Computed values

## monoclinic Nb₂Te₂Se (No. 12)
r2SCAN+rVV10 results
shear modulus μ: 45 GPa
modulus of elasticity in tension: 111 GPa

## rhombohedral Mn₃FeS₆ (No. 148)
r²SCAN results
shear modulus μ: 37 GPa
modulus of elasticity in tension: 90 GPa